Computed values

## Na2O(111)/CdSiAs2(110) junction
r2SCAN+rVV10 with HSE06 band edges results
hole barrier from the film into the substrate: -0.745 eV
electron barrier from the substrate into the film: 1.39 eV

## triclinic HfZrO4(001) [baddeleyite (001)]/monoclinic BiVO4(010) junction, lattice match 2
r2SCAN+rVV10 with HSE06 band edges results
hole barrier from the film into the substrate: -0.556 eV
electron barrier from the substrate into the film: 1.67 eV

## SrBi2O4(100)/BaSnO3(100) junction, lattice match 2
r2SCAN+rVV10 with HSE06 band edges results
hole barrier from the film into the substrate: 0.443 eV
electron barrier from the substrate into the film: 1.39 eV

## Pm-3m TlCl(110) on R-3c TeO3(01-12)
r2SCAN+rVV10 with HSE06 band edges results
hole barrier from the film into the substrate: 3.04 eV
electron barrier from the substrate into the film: 2.16 eV